Al₃Fe₂Ga (#5) | PBEsol+DMFT | largest lasting moment of a d shell in the paramagnet 0.060 μB | largest instantaneous moment of a d shell 1.690 μB
Al₂RuSr (#63) | PBEsol+DMFT | largest lasting moment of a d shell in the paramagnet 0.087 μB | largest instantaneous moment of a d shell 1.351 μB | mass enhancement of the quasiparticles 1.069
FeMn₃Pt₄ (#139) | PBEsol+DMFT (remark: not the ground state) | largest lasting moment of a d shell in the paramagnet 3.787 μB | largest instantaneous moment of a d shell 3.911 μB
BeMnS₂ (#122), at 3 GPa | PBEsol+DMFT | largest lasting moment of a d shell in the paramagnet 4.744 μB | largest instantaneous moment of a d shell 4.771 μB